Calculated properties

ordered CuS₀.₅Se₀.₅ (P3m1) was studied in r2SCAN meta-GGA, where its density of states within about 0.4 eV of the Fermi level equals 0.297 states/eV per atom.
Ti₃VO₈ (P4̄m2) (under uniaxial strain of +1.6% in the [001] direction, other dimensions fixed) was studied in DFT (PBE) (remark: doubtful), where its density of states within about 0.4 eV of the Fermi level equals 0.244 states/eV per atom and its spin polarisation near the Fermi level equals 89.74 %.
Zr3Ti4N7 (Immm) (-1% biaxial strain in the (100) plane) was studied in r2SCAN meta-GGA, where its density of states within about 0.4 eV of the Fermi level equals 0.378 states/eV per atom.
PbSi₅Ge₆ (P3m1) (+1.5% [0001] uniaxial strain) was studied in DFT (PBE), where its density of states within about 0.4 eV of the Fermi level equals 0.153 states/eV per atom, its energy relative to the unstrained cell equals 2.013 meV/atom and its uniaxial stress, positive in tension equals 1.602 GPa.
FeCl2 (C2/m) (+0.5% uniaxial strain along [010]) was studied in DFT (PBEsol) (remark: not the ground state; doubtful), where its density of states within about 0.4 eV of the Fermi level equals 0.958 states/eV per atom.
MoTiSe₃Te (P2₁/m) was studied in rev-vdW-DF2, where its density of states within about 0.4 eV of the Fermi level equals 0.347 states/eV per atom.
Within DFT (PBEsol), Ta₃Al₃C₅ (P6₃/mmc) is found to have a density of states within about 0.4 eV of the Fermi level of 0.257 states/eV per atom.
InGa₅NSb₅ (Pmm2) was studied in optB88-vdW, where its density of states within about 0.4 eV of the Fermi level equals 0.170 states/eV per atom.
LiCrNbO4 (Imma) was studied in revPBE, where its density of states within about 0.4 eV of the Fermi level equals 0.292 states/eV per atom, its spin polarisation near the Fermi level equals -9.15 % and its largest spin moment on one atom equals 2.676 μB.
NbSn₃S₆Se₂ (Cm) was studied in DFT (PBE) (remark: doubtful), where its density of states within about 0.4 eV of the Fermi level equals 0.274 states/eV per atom.
Within RPBE, ZnFe₂S₄ (Fd3̄m) (remark: doubtful) is found to have a density of states within about 0.4 eV of the Fermi level of 0.729 states/eV per atom and a spin polarisation near the Fermi level of -88.27 %.
Within DFT (PBE), VW₂MoS₈ (P3m1) is found to have a density of states within about 0.4 eV of the Fermi level of 0.144 states/eV per atom, a spin polarisation near the Fermi level of -25.01 % and a largest spin moment on one atom of 0.983 μB.